At the r2SCAN with HSE06 band edges level, Tl3Rh deposited on amorphous SiO2 (remark: a learned potential made the glass; doubtful) shows a hole Schottky barrier of 5.308 eV.
At the r2SCAN with HSE06 band edges level, a NbIr3 contact to ZnO(000-1) (remark: this method failed its lab check) shows an electron Schottky barrier of 0.88 eV and a hole Schottky barrier of 1.61 eV.
At the r2SCAN+rVV10 with HSE06 band edges level, arsenene monolayer/WSi2(110) (remark: this method failed a lab check: a barrier's change between two contacts, against spectra) shows an electron Schottky barrier of 0.761 eV and a hole Schottky barrier of 1.344 eV.
At the HSE06 + spin-orbit coupling level, the Ga0.625Al0.375As/GaP0.5As0.5 heterojunction, (001) orientation, at the in-plane lattice constant of GaAs shows an electron barrier from Ga0.625Al0.375As into GaP0.5As0.5 of -0.008 eV, a hole barrier from Ga0.625Al0.375As into GaP0.5As0.5 of -0.070 eV, a calculated energy gap of Ga0.625Al0.375As of 1.812 eV and a calculated energy gap of GaP0.5As0.5 of 1.734 eV.
At the r2SCAN+rVV10 with dielectric-dependent hybrid r2SCAN band edges level, tetragonal ZnSiAs2(100) covered by cubic CuCl(100), lattice match 3 (remark: this method missed its lab check) shows a hole barrier from CuCl into ZnSiAs2 of -1.03 eV and an electron barrier from ZnSiAs2 into CuCl of 0.24 eV.
At the r2SCAN with HSE06 band edges level, Ag3Sn on SiGe(110) (remark: this method failed its lab check) shows an electron Schottky barrier of 0.78 eV and a hole Schottky barrier of 0.25 eV.
At the r2SCAN+rVV10 level, cubic LaRh2(111) grown on foordite SnNb2O6(100) (remark: this method failed a lab check: work of separation) shows an ideal work of separation of 2.96 J m-2.
According to r2SCAN+rVV10 with HSE06 band edges, orthorhombic NiFe2O4(011) [spinel (111)] covered by orthorhombic CaH2(001) has a hole barrier from CaH2 into NiFe2O4 of 0.13 eV and an electron barrier from NiFe2O4 into CaH2 of 1.74 eV.
According to r2SCAN+rVV10, RuAl(110) deposited on Si2N2O(110) (remark: this method failed its lab check) has an ideal work of separation of 2.10 J m-2, a W_ad (capped at 2γ_metal) of 2.10 J m-2 and a wetting angle θ of 103 °.
According to r2SCAN+rVV10 with HSE06 band edges, rhombohedral Al2O3(01-12) covered by tetragonal CuInSe2(101) has a hole barrier from CuInSe2 into Al2O3 of 3.00 eV and an electron barrier from Al2O3 into CuInSe2 of -4.45 eV.
According to r2SCAN+rVV10 with HSE06 band edges, layered LiNbO2(0001) covered by orthorhombic ZnSiN2(120) has a hole barrier from ZnSiN2 into LiNbO2 of -3.44 eV and an electron barrier from LiNbO2 into ZnSiN2 of -0.92 eV.
According to r2SCAN+rVV10, ZrS3 monolayer/Ag(100) (remark: the sheet didn't stay whole) has a rigid work of separation of 1.442 J m-2, a height of the monolayer above the substrate surface of 2.397 Å, a WF of the contact of 4.314 eV and a vacuum level shift on adding the 2D layer of 0.991 eV.